{"formula": "Ru5Rh2Al7", "sg": "P2/m", "xc": "v2-sregTM", "density of states N(E) averaged over approximately EF ± 0.4 eV [states/eV per atom]": 0.590}
{"formula": "AgBiTe2", "sg": "R-3m", "case": "P substituting for Te, 1 in 14", "xc": "HSE06 hybrid DFT", "density of states N(E) averaged over approximately EF ± 0.4 eV [states/eV per atom]": 0.270}